Crystal; System; Functional; Length of the O–Si bond [angstrom]
(101) facet of SiO2 in the α-cristobalite phase capped with 4.9 Cl per nm²; "surface O atom (bonded to 2 Si; 1.9 Å below the surface's top heavy atom; one of 4 alike)"; r2SCAN+rVV10; 1.61